CuNbVO6 (P1) | MACE-MPA-0 (machine-learned potential) (remark: doubtful: the cell and its end members may not have kept one structure) | ΔE_mix vs. P-1 CuV2O6 and P-1 CuNb2O6 27.99 meV/atom